DFT results

PET-OMAD-S (machine-learned potential) gives AlBP$_{2}$ in P3m1 a volume of 15.7 Å³/atom.
r2SCAN gives Ce3CrN in Pm-3m (on the lattice of Ce3AlN) (remark: doubtful) a lowest optical phonon at the zone centre (negative if imaginary) of 57.12 cm⁻¹.
MACE-MPA-0 (machine-learned potential) gives BaSrCa2O2S2 in P3m1 a shear modulus (Hill average) of 19.26 GPa, a Young's modulus (Hill average) of 50.63 GPa, an elastic constant C11 of 70.29 GPa, an elastic constant C12 of 32.59 GPa, an elastic constant C13 of 34.61 GPa and an elastic constant C33 of 65.67 GPa.
LDA gives Rh$_{2}$In$_{3}$ in P$\bar{3}$m1 (at 4 GPa) a density of states within about 0.2 eV of the Fermi level of 0.633 states/eV per atom.
r2SCAN gives Ca4N2ClI in P-6m2 (-1% uniaxial strain along [11-20]) an energy relative to the unstrained cell of 0.761 meV/atom and a uniaxial stress, positive in tension of -1.179 GPa.
PBEsol gives FrK3Br4 in Cmmm a volume of 39.0 Å³/atom.
PBEsol predicts that CrW$_{3}$Si$_{8}$ in C222 has a formation energy of -0.34 eV/atom.
PBEsol predicts that trigonal BaSi$_{2}$ (-2.25% biaxial strain in the (11-20) plane, other dimensions held) has an electron-phonon coupling constant λ of 0.436 and an electrons' mean free path at 300 K of 7.697 nm.